[PET-OMat-S (machine-learned potential)] monoclinic Be₂Si₂P₃Bi (C2): volume = 19 Å³/atom
[PBEsol+D3(BJ)] monoclinic ordered Cs₁.₅Rb₀.₅AuBi (Pm) (remark: doubtful: it relaxed to a cell whose proportions differ from the given one's by over 8%): volume = 36 Å³/atom